Computed values

1. the reaction MoNCl2* → MoNCl* + Cl* on Mo/N-terminated β-Mo2N(001): harmonic transition-state theory on RPBE//rev-vdW-DF2 decadic logarithm of the forward rate coefficient in s⁻¹ at 200 °C 8.2, decadic logarithm of the forward rate coefficient in s⁻¹ at 300 °C 9.0, decadic logarithm of the forward rate coefficient in s⁻¹ at 400 °C 9.6, log10 of the site-normalized backward rate constant in s⁻¹ at unit coverages, 300 °C 7.3
2. reaction CF3C(O)2CHC(CF3)O* → hfac* + O* on Cu(111), hfac: hexafluoroacetylacetonate: harmonic transition-state theory on RPBE//rev-vdW-DF2 decadic logarithm of the forward rate coefficient in s⁻¹ at 200 °C 10.7, decadic logarithm of the forward rate coefficient in s⁻¹ at 300 °C 11.2, decadic logarithm of the forward rate coefficient in s⁻¹ at 400 °C 11.5, log10 of the site-normalized backward rate constant in s⁻¹ at unit coverages, 300 °C 6.8
3. the reaction MoOF* → MoO* + F* on Mo(321): harmonic transition-state theory on RPBE//rev-vdW-DF2 decadic logarithm of the forward rate coefficient in s⁻¹ at 200 °C 8.2, decadic logarithm of the forward rate coefficient in s⁻¹ at 300 °C 9.0, decadic logarithm of the forward rate coefficient in s⁻¹ at 400 °C 9.6, log10 of the site-normalized backward rate constant in s⁻¹ at unit coverages, 300 °C 3.8
4. decomposition SiHCH₂CHCH₂* → SiCH₂CHCH₂* + H* over Si-terminated PtSi(011), indexed with b < a < c: harmonic transition-state theory on RPBE//rev-vdW-DF2 decadic logarithm of the forward rate coefficient in s⁻¹ at 200 °C 7.0, decadic logarithm of the forward rate coefficient in s⁻¹ at 300 °C 8.0, decadic logarithm of the forward rate coefficient in s⁻¹ at 400 °C 8.8, log10 of the site-normalized backward rate constant in s⁻¹ at unit coverages, 300 °C 4.4